Task: estimate the DD-r2SCAN + one-dimensional multiphonon theory with HSE06 coupling result for a missing O atom in o-HfO2 in Pca2_1, No. 29 (4-fold Hf-coordinated O site, mean distance 2.18 Å, total magnetic moment 1 μB for q = -1 and 0 μB for q = -2) (remark: such values missed their lab check badly, and real capture can be far faster).
Answer: σn (direct multiphonon, 300 K, q = -1) 3e-17 cm²